[DSH] CdLiLaAs2 (P3m1): computed band-gap energy = 1.16 eV
[GW (G₀W₀@r²SCAN)] Ca3N2 (P63/mmc): computed band-gap energy = 1.52 eV [measured: Ca3N2 (α, anti-bixbyite, Ia-3): band gap 1.55 eV]
[PET-OMat-S (machine-learned potential)] WBaAs3 (C2/m): E_f = -0.24 eV atom⁻¹
[vdW-DF3-opt1] In4AuAg2 (C2/m): near-Fermi-level density of states (DOS, window half-width ≈ 0.2 eV) = 0.410 states/eV per atom
[PBEsol] B5P2AsSb2 (R3m), ordered, space group R3m, 12% unlike pairs: V/N = 14.5 A^3/atom
[PBEsol] Li4NiPtSe4 (Cm): first-shell ⟨d⟩ at the Li site = 2.809 angstrom
[rVV10] C12H8N2Te4 (P-1), 2 GPa: near-Fermi-level density of states (DOS, window half-width ≈ 0.4 eV) = 0.097 states/eV per atom
[rVV10] C24H20Si (P-421c), biaxially strained by +1% in the (110) plane, cell otherwise fixed (remark: doubtful: the cell isn't fully relaxed): electron effective mass m* = 1.81 mₑ
[PET-OMat-S (machine-learned potential)] Zn3PrBi2 (P-3m1), +2.4% biaxial strain in the (0001) plane: V/N = 24.7 A^3/atom
[LDA] HgMnCl6 (C2/m): orientationally averaged effective hole mass (harmonic average) = 1.107 mₑ, maximum atom-resolved spin moment = 2.708 Bohr magnetons
[r2SCAN] Mn5Hf4Y (P4/mmm): V/N = 17.7 A^3/atom
[MACE-MPA-0 (machine-learned potential)] NbV2Ge2 (P4/mbm): elastic stiffness constant C44 = 108.8 GPa, Poisson's ratio (Hill) = 0.274, isotropic aggregate VP = 6.466 km s⁻¹, polycrystalline transverse sound velocity = 3.606 km s⁻¹, elastic Debye temperature θD = 485.0 K